First-principles data

rev-vdW-DF2 predicts that N2O* → N2* + O* on Ru(0001) at a p-cymene precoverage of 0.6 nm⁻² (1.59 nm² cell, cymene: p-cymene) (remark: this method missed its lab check on clean surfaces' barriers) has a barrier height from the adsorbed reactant to the transition state of 0.12 eV and a reverse activation energy relative to the separately adsorbed products of 2.95 eV.
r2SCAN+rVV10//rev-vdW-DF2 gives the reaction Ir(C2H4)2(acac)* → Ir(CH3C(O)CC(CH3)O)(C2H4)2* + H* on Ir(111) precovered with 7.4 Si per nm² (1.61 nm² cell, acac: acetylacetonate) (remark: the same calculation in rev-vdW-DF2 missed its lab check on clean surfaces' barriers) a barrier height from the adsorbed reactant to the transition state of 1.38 eV and a transition-state energy relative to the gas-phase reactant of -2.49 eV.
rev-vdW-DF2 gives the surface reaction Si2H6_ads → SiH3SiH2_ads + H_ads on Mo(321) with 5.4 × 10¹⁴ cm⁻² of preadsorbed Si (slab cell with a surface area of 1.11 nm²) (remark: this method missed its lab check on clean surfaces' barriers; an adsorbate has partly split; it may split as it lands) a barrier height from the adsorbed reactant to the transition state of 0.16 eV.
rev-vdW-DF2 predicts that the reaction Al(CH3CH(CH2)CH3)3* → Al(CH3CH(CH2)CH3)2* + CH3CH(CH2)CH3* on Al/Ni-terminated NiAl(110) precovered with 1.8 CH3CH(CH2)CH3 per nm² (slab cell with a surface area of 1.64 nm²) (remark: this method missed its lab check on clean surfaces' barriers; an adsorbed state may be short-lived) has a barrier height from the adsorbed reactant to the transition state of 0.13 eV.
rev-vdW-DF2 gives COH(ads) → CO(ads) + H(ads) on Al/Cu-terminated η2-CuAl(001) in the b < c < a axis setting (remark: this method missed its lab check) a barrier height from the adsorbed reactant to the transition state of 0.73 eV.
optB88-vdW//rev-vdW-DF2 predicts that the reaction Rh(acac)(cod)* → Rh(cyclo[CH2CH2CHCHCH2CHCHCH])(acac)* + H* on Rh(211) precovered with 11.2 H per nm² (1.78 nm² cell, acac: acetylacetonate, cod: 1,5-cyclooctadiene) (remark: the same calculation in rev-vdW-DF2 missed its lab check on clean surfaces' barriers) has a barrier height from the adsorbed reactant to the transition state of 0.97 eV.
r2SCAN+rVV10//rev-vdW-DF2 gives RuH(PF3)4(a) → RuH(PF3)3(a) + PF3(a), RuAl(110), Al/Ru termination (remark: the same calculation in rev-vdW-DF2 missed its lab check; a lower path, on which other bonds change too, may exist; the slab's lower magnetic state isn't used) a barrier height from the adsorbed reactant to the transition state of 0.45 eV.
r2SCAN+rVV10//rev-vdW-DF2 predicts that the reaction SiH2I2* → SiHI2* + H* on Ni/Si-terminated NiSi(111) precovered with 5.2 I per nm² (1.16 nm² cell) (remark: the same calculation in rev-vdW-DF2 missed its lab check on clean surfaces' barriers; it may split as it lands; the layer rearranges into a higher form than its reference, and a lower one may exist) has a barrier height from the adsorbed reactant to the transition state of 0.82 eV.